Simulation summary

rhombohedral MgSiN$_{2}$ (R-3m, no. 166); r2SCAN (remark: doubtful); E$_{form}$: -1.13 eV/atom
tetragonal CaNi$_{2}$Ge$_{2}$ (I4/mmm, no. 139), (100) facet, 4.0 Å thick layer; PBEsol; electronic DOS in a window of about ±0.2 eV centered on the Fermi energy: 0.689 states/eV per atom
monoclinic FeNiSi$_{2}$ (P2$_{1}$, no. 4), (001) facet, 4.5 Å thick layer; PBE (remark: doubtful: the gap is so narrow that the bands may be crossed or inverted); calculated energy band gap: 0.06 eV
tetragonal Sr$_{2}$HfZrO$_{6}$ (P4/mbm, no. 127); PBE; calculated largest E$_{g}$ near the Fermi energy: 3.816 eV; calculated E$_{gap}$ (HOMO-LUMO): 3.816 eV
Mg2Pb (Fm-3m), Al substituting for Pb, 25% Al; PBEsol+SOC; electronic DOS in a window of about ±0.4 eV centered on the Fermi energy: 0.264 states/eV per atom
orthorhombic CrO$_{3}$ (Ama2, no. 40), Nb substituting for Cr, substituted fraction x = 1/8; PBE+D3(BJ); unit-cell edge length a: 5.842 angstrom; cell parameter along the b axis: 8.624 angstrom; c-axis lattice parameter: 4.713 angstrom; mean dopant-site bond length (CN = 4): 1.869 angstrom; change in average atomic volume: 0.806 %
monoclinic HfSn$_{2}$S$_{6}$ (C2/m, no. 12), two-dimensional structure, layer count 2; PBE+D3(BJ); electron affinity χ: 5.60 eV
trigonal HgZnSeTe (P3m1, no. 156); LAK; hole conductivity effective mass (directional harmonic mean): 0.116 m_0
monoclinic In$_{4}$TeSe$_{2}$S (Cm, no. 8); r²SCAN+D3(BJ); mean interlayer distance: 8.546 angstrom
GaAlNAs (R3m); PBE; atomic volume: 17.1 Å³ per atom
trigonal ordered MoS$_{1.75}$Se$_{0.25}$ (P3m1, no. 156), neutral Se-on-Mo antisite (site 2 of 4), supercell size: 48 atoms, reference: pure elements; r2SCAN (remark: doubtful: it includes the strain energy of another functional's geometry); formation energy E$_{f}$: 6.89 eV
rutile VO$_{2}$, (001) facet, 7.0 Å thick layer; PBEsol; net spin moment: 0.20 μB/atom
Ga2NP (P3m1), (11-20) surface, 7.0 Å film; WC; ionization potential (IP): 5.35 eV
tetragonal KAlF$_{4}$ (I-4m2, no. 119), (100) facet, 18.3 Å thick layer; r²SCAN+rVV10; calculated energy band gap: 7.29 eV
HfMoN2 (P-6m2), (11-20) surface, 5.9 Å film; PBE; electronic DOS in a window of about ±0.2 eV centered on the Fermi energy: 0.588 states/eV per atom
tetragonal ordered Mg$_{0.5}$Zn$_{0.5}$O (P-4m2, no. 115); PBE; calculated largest E$_{g}$ near the Fermi energy: 1.991 eV; calculated E$_{gap}$ (HOMO-LUMO): 1.991 eV [observed: Mg0.5Zn0.5O (alloy): band gap 4.5 eV (film)]